Calculated properties

| compound | system | theory | substitution energy [eV] |
|---|---|---|---|
| MoSi2-type PdTi₂ | Ti-site Sc (Sc_Ti), site fraction 1/18 | r2SCAN | 0.14 |
| double perovskite Ca₂O₆SbSc | Sb-site Sn (Sn_Sb), site fraction 1/4 | SevenNet-l3i5 (machine-learned potential) | 0.88 |